First-principles data

With DFT (r2SCAN), we obtain for LiCd2AlTe4(100) surface [#82] a surface energy of 0.5 J/m^2.
With r2SCAN+rVV10, we obtain for K7Ti8Te16(10-17) surface [#166] a surface energy of 0.4 J/m^2.
Calculations on the (01-12) surface of Tl6Se2S [P-3] with r2SCAN+rVV10 yield a surface energy of 0.3 J/m^2.
With DFT (r2SCAN), we obtain for Zr3Co3GaSi2(121) surface [#62] a surface energy of 2.2 J/m^2.